Ti2Rh4Ni2B [I4/mmm, #139] / r2SCAN / cell parameter a 5.547 Å / length of lattice vector c 7.374 Å / density 9.302 g cm⁻³ / average nearest-neighbor distance 2.136 Å / shortest interatomic contact 1.918 Å